crystal  space group  system  functional  electron affinity [eV]
MgZn4S4Se  Imm2  (100) surface, 3.9 Å film  r2SCAN  3.0
W2RuSe4  P-1  (010) surface, 13.2 Å film  HSE06  4.2
BeZnS2  Cm  (010) surface, 9.0 Å film  PBEsol  3.6
PtTeCl2  -  sheet  WC  5.2
monoclinic BaAs2P  C2/m, monoclinic  (001) surface, 4.5 Å film  HSEsol  1.9
tetragonal Sr3PbTe4  P4/mmm, tetragonal  (110) surface, 6.6 Å film  PBEsol  2.9
AgBi2S3Cl  P21/m  (010) surface, 9.9 Å film  LAK  3.9
orthorhombic CsRb4Br5  Immm, orthorhombic  (010) surface, 10.4 Å film  HSE12s  1.3